{"compound": "low quartz SiO2(10-10) with 7.6 vicinal silanols per square nanometre", "system": "etch step (*O)SiF3 + HF(g) → *OH + SiF4(g) (HF breaking the last Si-O back bond, with a neighbouring group of the surface as the proton's relay; once the site has reacted with 2 HF), periodic slab with a lateral area of 1.31 nm²", "method": "r²SCAN+rVV10", "remark": "other bonds change too", "highest occupied level of the slab (after the step, with any gaseous product gone, relative to vacuum) [eV]": -8.09, "lowest unoccupied level of the slab (after the step, with any gaseous product gone, relative to vacuum) [eV]": -1.83, "change in the cell's outward dipole (after the step, with any gaseous product gone, from the surface before the step) [e Å]": 0.28}
{"compound": "hydroxylated Al2O3(0001) of the α phase, with 15.3 bridging OH groups per nm²", "system": "reaction O-H* + (O)2Ta(NtBu)(NEt2)* → (O)3Ta(NtBu)* + HNEt2 (later ligand exchange; following O-H* + Ta(NtBu)(NEt2)3 → O-Ta(NtBu)(NEt2)2* + HNEt2 and then O-H* + O-Ta(NtBu)(NEt2)2* → (O)2Ta(NtBu)(NEt2)* + HNEt2; the grafted Ta is bonded to two O and one OH of the surface), periodic cell with a 1.37 nm² cross section", "method": "r²SCAN+rVV10", "highest occupied level of the slab (before the step, relative to vacuum) [eV]": -4.75, "lowest unoccupied level of the slab (before the step, relative to vacuum) [eV]": -0.76, "change in the cell's outward dipole (at the transition state, from the surface before the step) [e Å]": 0.02}
{"compound": "β-Si3N4(0001) with NH2 and NH coverages of 6.0 and 6.0 nm⁻²", "system": "etch step (*N)2(*NH)Si(SH) + HCl(g) → (*N)2(*NH)SiCl + H2S(g) (HCl replacing SH), periodic slab with a lateral area of 1.50 nm²", "method": "r²SCAN+rVV10", "highest occupied level of the slab (before the step, relative to vacuum) [eV]": -4.55, "lowest unoccupied level of the slab (before the step, relative to vacuum) [eV]": -0.64, "highest occupied level of the slab (after the step, with any gaseous product gone, relative to vacuum) [eV]": -4.51, "lowest unoccupied level of the slab (after the step, with any gaseous product gone, relative to vacuum) [eV]": -0.60}
{"compound": "Si(111), with one OH on each top Si atom", "system": "reaction O-H* + SiH3(NiPr2) → O-SiH3* + HNiPr2 (first ligand exchange), periodic cell with a 1.15 nm² cross section", "method": "r²SCAN+rVV10", "remark": "its k-points omit Γ, so the gap may be too wide", "highest occupied level of the slab (before the step, relative to vacuum) [eV]": -4.56, "lowest unoccupied level of the slab (before the step, relative to vacuum) [eV]": -3.25, "highest occupied level of the slab (after the step, with any gaseous product gone, relative to vacuum) [eV]": -4.61, "lowest unoccupied level of the slab (after the step, with any gaseous product gone, relative to vacuum) [eV]": -3.31}
{"compound": "Ge(111) with a monolayer of H (one on each outermost Ge atom)", "system": "etch step (*Ge)SiF3 + HCl(g) → *GeH + SiClF3(g) (HCl breaking the last Si-Ge back bond), periodic slab with a lateral area of 1.25 nm²", "method": "r²SCAN+rVV10", "remark": "its k-points omit Γ, so the gap may be too wide", "highest occupied level of the slab (before the step, relative to vacuum) [eV]": -5.08, "lowest unoccupied level of the slab (before the step, relative to vacuum) [eV]": -3.59, "highest occupied level of the slab (after the step, with any gaseous product gone, relative to vacuum) [eV]": -4.69}